{"compound": "β-Si3N4", "space_group": "P63/m", "system": "As on N's site, charge +1, spin 1/2, on the N site with 3 Si at a mean 1.73 Å, about C3h symmetry, nucleus: Si with 4 N at 1.72 to 1.74 Å, 3.98 Å from the atom with the most spin, mean of 6 alike", "method": "DD-PBE0 on HSE06 geometries", "remark": "this charge is never the stable one; the isotropic part lacks core polarization", "isotropic ²⁹Si hyperfine coupling a [MHz]": -0.74, "axial ²⁹Si hyperfine coupling b (A∥ = a + 2b) [MHz]": -0.21}
{"compound": "diamond cubic Si", "space_group": "Fd-3m", "system": "interstitial H neighboring an Ag substitutional (H_i–Ag_Si), charge -1, spin 1/2, about Cs symmetry, nucleus: Si with 3 Si at 2.32 to 2.36 Å and 1 Ag at 2.46 Å, with the most spin, mean of 2 alike", "method": "r2SCAN on HSE06 geometries", "remark": "not fully relaxed; the isotropic part lacks core polarization", "isotropic ²⁹Si hyperfine coupling a [MHz]": -128, "axial ²⁹Si hyperfine coupling b (A∥ = a + 2b) [MHz]": -24.7}
{"compound": "4H-CSi", "system": "interstitial H neighboring Mg at the Si position (H_i–Mg_Si), 4H polytype, charge +1, spin 1, on the quasi-cubic site of Si, about Cs symmetry, nucleus: Si with 4 C at 1.85 to 1.90 Å, 3.74 Å from the atom with the most spin", "method": "HSE06 hybrid DFT", "remark": "the isotropic part lacks core polarization", "isotropic ²⁹Si hyperfine coupling a [MHz]": 10.5, "axial ²⁹Si hyperfine coupling b (A∥ = a + 2b) [MHz]": 0.17}
{"compound": "GaInO4Zn", "space_group": "P2/m", "system": "O self-interstitial neighboring Si at the Ga position (O_i–Si_Ga), Ga and Zn ordered in rows, charge 0, spin 1/2, about C1 symmetry, nucleus: Si with 5 O at 1.70 to 1.74 Å, part of the defect, 1.7 Å from the atom with the most spin", "method": "PBEsol on HSE06 geometries", "remark": "this charge is never the stable one; the isotropic part lacks core polarization", "isotropic ²⁹Si hyperfine coupling a [MHz]": 25.6, "axial ²⁹Si hyperfine coupling b (A∥ = a + 2b) [MHz]": 0.85}